| crystal | case | method | remark | result |
|---|---|---|---|---|
| InGaZnO4 (R3m) with Y on 25% of the Zn sites (3.1×10²¹ cm⁻³) | crystal with Ga and Zn in separate layers, periodic array of neutral dopants, at the undoped r2SCAN lattice, no spin-orbit coupling | TASK on r2SCAN geometries | not checked against measurements | ratio of free-electron concentration to dopant concentration 1 |
| monoclinic β-Ga2O3 (C2/m) with 2.5% of the Ga atoms replaced by Ge (9.5×10²⁰ cm⁻³) | periodic array of neutral dopants, site beside 4 O, at the undoped r2SCAN lattice, site symmetry m, no spin-orbit coupling | HSE06 on r2SCAN geometries | not checked against measurements; another form is close in energy, and other methods may prefer it | ratio of free-electron concentration to dopant concentration 1 |
| GaN (P63mc) with Sn on 2.08% of the Ga sites (9.2×10²⁰ cm⁻³) | periodic array of neutral dopants, at the undoped r2SCAN lattice, no spin-orbit coupling | LAK on r2SCAN geometries | not checked against measurements | ratio of free-electron concentration to dopant concentration 1 |
| monoclinic β-Ga2O3 (C2/m) with 2.5% of the Ga atoms replaced by Hf (9.5×10²⁰ cm⁻³) | periodic array of neutral dopants, site beside 6 O, at the undoped r2SCAN lattice, no spin-orbit coupling | HSE06 on r2SCAN geometries | not checked against measurements | ratio of free-electron concentration to dopant concentration 1; calculated E_g (undoped host) 4.151 eV |
| rhombohedral (R3m) InGaZnO4 in which 4% of the Ga is replaced by Ti ([Ti] = 4.9×10²⁰ cm⁻³) | crystal with Ga and Zn in separate layers, periodic array of neutral dopants, at the undoped r2SCAN lattice, no spin-orbit coupling | r2SCAN meta-GGA | not checked against measurements | ratio of free-electron concentration to dopant concentration 1 |
| ZnO (P63mc) with Al on 2.08% of the Zn sites (8.8×10²⁰ cm⁻³) | periodic array of neutral dopants, at the undoped r2SCAN lattice, no spin-orbit coupling | HSE06 on r2SCAN geometries | not checked against measurements | ratio of free-electron concentration to dopant concentration 1; calculated E_g (undoped host) 2.513 eV |
| fluorine-doped SnO2 (space group P42/mnm) with 3.12% of the oxygen substituted (1.7×10²¹ dopant atoms/cm³) | periodic array of neutral dopants, at the undoped r2SCAN lattice, no spin-orbit coupling | r2SCAN meta-GGA | not checked against measurements | ratio of free-electron concentration to dopant concentration 1 |
| N-substituted 4H-SiC (P63mc, 2.08% of C atoms replaced, dopant density 1.0×10²¹ cm⁻³) | periodic array of neutral dopants, site beside 4 Si (quasi-cubic), at the undoped r2SCAN lattice, site symmetry 3m, no spin-orbit coupling | TASK on r2SCAN geometries | not checked against measurements; another form is close in energy, and other methods may prefer it | ratio of free-electron concentration to dopant concentration 1 |
| Ge (Fd-3m) with Bi on 1.56% of the Ge sites (6.8×10²⁰ cm⁻³) | periodic array of neutral dopants, at the undoped r2SCAN lattice, no spin-orbit coupling, conduction band edge taken at L | LAK on r2SCAN geometries | not checked against measurements | ratio of free-electron concentration to dopant concentration 1 |
| InGaZnO4 (R3m) with Sn on 25% of the In sites (3.1×10²¹ cm⁻³) | crystal with Ga and Zn in separate layers, periodic array of neutral dopants, at the undoped r2SCAN lattice, no spin-orbit coupling | LAK on r2SCAN geometries | not checked against measurements | ratio of free-electron concentration to dopant concentration 1 |
| 3C-SiC (F-43m) with As on 6.25% of the Si sites (3.0×10²¹ cm⁻³) | periodic array of neutral dopants, at the undoped r2SCAN lattice, no spin-orbit coupling | TASK on r2SCAN geometries | not checked against measurements | ratio of free-electron concentration to dopant concentration 1 |
| Ge-doped InGaZnO4 (R3m, 11.1% of Zn sites substituted, 1.4×10²¹ cm⁻³) | crystal with Ga and Zn in separate layers, periodic array of neutral dopants, at the undoped r2SCAN lattice, no spin-orbit coupling | r2SCAN meta-GGA | not checked against measurements | ratio of free-electron concentration to dopant concentration 2 |
| 2H-MoSe2 (space group P63/mmc) with Br replacing 1.56% of the Se atoms (5.0×10²⁰ cm⁻³) | bulk layered crystal, periodic array of neutral dopants, at the undoped r2SCAN+rVV10 lattice, no spin-orbit coupling | LAK on r2SCAN+rVV10 geometries | not checked against measurements; one dopant per cell can't show mixed charge states | ratio of free-electron concentration to dopant concentration 1 |
| Si3Ge (P-4m2) with P on 2.08% of the Si sites (7.5×10²⁰ cm⁻³) | ordered alloy, periodic array of neutral dopants, site beside 4 Si, at the undoped r2SCAN lattice, site symmetry -42m, no spin-orbit coupling | TASK on r2SCAN geometries | not checked against measurements; another form is close in energy, and other methods may prefer it | ratio of free-electron concentration to dopant concentration 1 |
| SiGe (F-43m) with P replacing 1.56% of the Si atoms (3.7×10²⁰ cm⁻³) | ordered alloy, periodic array of neutral dopants, at the undoped r2SCAN lattice, no spin-orbit coupling | HSE06 on r2SCAN geometries | not checked against measurements | ratio of free-electron concentration to dopant concentration 1; calculated E_g (undoped host) 1.092 eV |
| Si3Ge:Sb (P-4m2, [Sb] = 3.8×10²⁰ cm⁻³, 3.12% of Ge sites) | ordered alloy, periodic array of neutral dopants, at the undoped r2SCAN lattice, no spin-orbit coupling | LAK on r2SCAN geometries | not checked against measurements | ratio of free-electron concentration to dopant concentration 1 |